DFT results

In₄AlGaN₆ in Pm, no. 6, +2% uniaxial strain along [100], other dimensions held by DFT-PBEsol => lowest zone-centre optic mode frequency (negative when imaginary) 78.02 cm⁻¹
Mo₃HfS₇Te in P3m1, no. 156 by r²SCAN+D3(BJ) => lowest zone-centre optic mode frequency (negative when imaginary) 17.41 cm⁻¹